Crystal & System & Functional & Remark & Bulk modulus (Voigt–Reuss–Hill average) [GPa] & Hill average of the shear modulus, μ$_H$ [GPa] \\
\hline
(Ba, W) co-doped monoclinic HfO$_2$ (P21/c) with 6.25% Ba and 6.25% W on the cation sites & stress-free, one quasi-random Hf28Ba2W2O64 cell & r2SCAN+rVV10 & not checked against measurements & 177 & 71 \\